Computed values

## tetragonal Ba2S2Te2Zr (I4/mmm, tetragonal)
BLYP results
remark: doubtful: the gap is so narrow that the bands may be crossed or inverted
theoretical band-gap energy: 0.03 eV

## SrCa5Ag6 (P2/m), neutral Ca vacancy (site 1 of 3), 24-atom cell
r2SCAN+rVV10 results
DOS within ~0.4 eV of E_F: 0.590 states/eV per atom